At the HISS level, F_i in a-In2O3 (at a site where it rests at charge -1 as a fluoride ion, with F bonded to In at 2.29 Å, In at 2.29 Å, In at 2.56 Å, Fermi level at the conduction band minimum, against ½F2) (remark: a learned potential made the glass; not checked against measurements; one site in one model) shows an energy required to form the defect in charge state -1 of -3.70 eV.